Computed values

[rVV10] Mn1 Pt2 Se6 (space group C2/m) (remark: without LO-TO splitting): highest Γ-point phonon frequency = 249 1/cm
[MEAM (force field)] Co4 Pd1 (space group R-3m) (remark: without LO-TO splitting): highest Γ-point phonon frequency = 315 1/cm
[GGA-PBEsol] Al5 As1 P1 Sb3 (space group Imm2) (remark: without LO-TO splitting): highest Γ-point phonon frequency = 385 1/cm
[GGA-PBEsol] LaCuNiGe2 (space group P4/nmm) (remark: without LO-TO splitting): highest Γ-point phonon frequency = 256 1/cm